First-principles data

Compound  Space group  System  Theory  Bader charge of B [e]  Bader volume of B [Å³]
WC  P-6m2  boron diffusing interstitially, B replacing C by kick-out, maximum-energy transition state for long-range migration in all three dimensions, coordination of B: 2 C + 2 W  r2SCAN  0.58  4.6